DFT results

Within PBEsol on r2SCAN+rVV10 geometries, a substrate-free ZrO2 film 6 cation layers thick, cut parallel to the (-111) plane of the monoclinic P21/c crystal (with 2 H2O taken up on each face, doped with 1 Si for Zr per 44 Å² cell, dopants in the outermost cation layer) (remark: not checked against measurements; includes a lasting rearrangement of the host) is found to have a solution energy with α-cristobalite consumed and monoclinic ZrO2 released of 0.611 eV per Si.